Calculated properties

1. single Cd atom on free-standing ML 1T-HfSe₂ with a top-bottom Se vacancy pair at the shortest possible separation, adsorption minimum, periodically repeated 46-atom sheet: r2SCAN+rVV10 (remark: the spin state depends on the k-mesh) highest occupied eigenvalue aligned to the electrostatic vacuum potential on the atom's side -4.74 eV, LUMO level, with the atom-side vacuum level as zero -4.56 eV
2. the aqueous cleavage of the Si-N bond of Si(NH2)3-NHSiH3 (a cluster model of silicon nitride) by water (helped by H3PO4), 3 further explicit waters, etchant at 1 mol/L, an alternative to the lowest path found, associative path: LC-ωPBE-D3(BJ)/SMD//B3LYP-D4 (remark: this method missed its lab check; ωB97M-V's Si-N barriers are far below those from measured etch rates) Gibbs free energy barrier at 25 °C (largest rise from the reactants or any preceding minimum) 40.2 kJ mol⁻¹